rVV10 predicts that In substituting for Mo (site 2 of 2) in ZrMo2ReS8 in Pmm2 (1 in 4) has an energy of substitution of 3.01 eV. AM05 predicts that a Fe substitutional on In (Fe_In) (site 4 of 4) in In2BAs3 in P3m1, No. 156 (1 of 16 replaced) (remark: doubtful: it includes the strain energy of another functional's geometry) has an energy of substitution of 1.10 eV. MACE-MPA-0 (machine-learned potential) gives a N substitutional on C (N_C) (site 2 of 4) in NbTi5C6 in P2/m, No. 10 (1 of 24 replaced) an energy of substitution of -1.86 eV. r2SCAN+rVV10 gives As substituting for Se (site 4 of 4) in Mg3Pb4S3Se4 in Cm (1 in 12) an energy of substitution of 1.94 eV. r2SCAN+D4 predicts that an As substitutional on Se (As_Se) in ordered Sb2Se0.5Te2.5 in R3m, No. 160 (1 of 4 replaced) (remark: doubtful: it includes the strain energy of another functional's geometry) has an energy of substitution of 0.79 eV. mBEEF predicts that a Zr substitutional on Ti (Zr_Ti) in Ti2Si3 in P63/mmc, No. 194 (1 of 16 replaced) (remark: doubtful: it includes the strain energy of another functional's geometry) has an energy of substitution of -0.23 eV. r2SCAN+D3(BJ)-ATM gives As substituting for Bi (site 3 of 4) in MgBi4O8 in P1 (1 in 8) an energy of substitution of -2.42 eV. PBEsol gives Zn substituting for Ge in Zr3PdAl3Ge2 in P31m (1 in 6) an energy of substitution of 0.52 eV. r2SCAN gives Fe substituting for Ge in Cu2ZnGeTe4 in I-4 (1 in 4) an energy of substitution of 0.32 eV. r2SCAN+D3(BJ) gives a Ge substitutional on O (Ge_O) (4-fold site) in pyrochlore-type In2Si2O7 (1 of 28 replaced) an energy of substitution of 9.49 eV. PBEsol gives Fe substituting for Ti in ilmenite NiTiO3 in R-3 (1 in 8) (remark: not the ground state) an energy of substitution of 5.69 eV. PBEsol gives Se substituting for Sb (next to 4 Ga) in Ga3AlPSb3 in Amm2 (1 in 12) (remark: doubtful) an energy of substitution of -0.39 eV. HSE06 predicts that a Ga substitutional on As (Ga_As) in Zr6FeAs2 in P31m, No. 157 (1 of 6 replaced) (remark: doubtful: the cells may differ in a second way, such as a distortion that only some of them made, so their differences needn't come from the stated change) has an energy of substitution of 1.68 eV. r2SCAN gives a B substitutional on N (B_N) (site 1 of 2) in Ti8CN3 in P-4m2, No. 115 (1 of 6 replaced) an energy of substitution of 3.75 eV. MS-B86bl gives Hf substituting for Nb in Nb2Mo2C3 in C2/m (1 in 8) (remark: doubtful: it includes the strain energy of another functional's geometry) an energy of substitution of -0.91 eV. PBEsol gives S substituting for F (site 1 of 3) in NiBF5 in C2/c (1 in 20) (remark: not the ground state) an energy of substitution of 3.74 eV. mBEEF gives a Ru substitutional on Ni (Ru_Ni) in delta-Al3Ni2 (1 of 12 replaced) (remark: doubtful: it includes the strain energy of another functional's geometry) an energy of substitution of 0.50 eV. r2SCAN+SOC predicts that an Au substitutional on Ag (Au_Ag) in AgCu2PS4 in Pmn21, No. 31 (1 of 4 replaced) (remark: doubtful: it includes the strain energy of another functional's geometry) has an energy of substitution of 0.75 eV. r2SCAN+rVV10 gives an Os substitutional on Fe (Os_Fe) (13-fold site) in Fe2Si in P-62m, No. 189 (1 of 18 replaced) (remark: doubtful: it includes the strain energy of another functional's geometry) an energy of substitution of 0.29 eV. PBEsol predicts that an As substitutional on O (As_O) (3-fold site) in HfNb3O6 in R-3, No. 148 (1 of 24 replaced) (remark: doubtful: two programs disagree under PBEsol) has an energy of substitution of 6.86 eV. HSE06 predicts that In substituting for Zn in Mg4Au2Zn in R-3m (1 in 7) has an energy of substitution of 0.18 eV. PBEsol gives a P substitutional on Se (P_Se) (site 2 of 4) in Pb7Se4Te3 in Cm, No. 8 (1 of 12 replaced) (remark: doubtful) an energy of substitution of 1.74 eV. r2SCAN+D3(BJ) gives a Lu substitutional on Hf (Lu_Hf) in HfTaSe2Te2 in P2/m, No. 10 (1 of 4 replaced) an energy of substitution of -0.82 eV. r2SCAN predicts that a F substitutional on N (F_N) (site 1 of 2) in cubic Mg3N2 (1 of 16 replaced) has an energy of substitution of -1.13 eV.